Calculated properties

| Formula | System | Method | Remark | Result |
|---|---|---|---|---|
| O vacancy with 2 added H atoms near the amorphous SiO2/amorphous InGaZnO4 interface | at a depth of 2.2 Å in amorphous InGaZnO4 from interface 1 | r²SCAN | one site in one model; the passivant doesn't stay bonded at the defect; this method missed its lab check | O-H bond length (charge state +4) 0.982 Å; harmonic O-H stretch wavenumber (charge state +4) 3438 cm-1; anharmonic O-H stretch wavenumber (charge state +4) 3187 cm-1; harmonic O-D stretch wavenumber (charge state +4) 2503 cm-1; anharmonic O-D stretch wavenumber (charge state +4) 2371 cm-1 |
| V_O+H+F near the interface of amorphous Al2O3 on amorphous InGaZnO4 | at a depth of 1.5 Å in amorphous InGaZnO4 from interface 1 | r²SCAN | one site in one model; this method missed its lab check | O-H bond length (charge state +2) 0.999 Å; harmonic O-H stretch wavenumber (charge state +2) 2967 cm-1; anharmonic O-H stretch wavenumber (charge state +2) 2488 cm-1; harmonic O-D stretch wavenumber (charge state +2) 2160 cm-1; anharmonic O-D stretch wavenumber (charge state +2) 1917 cm-1 |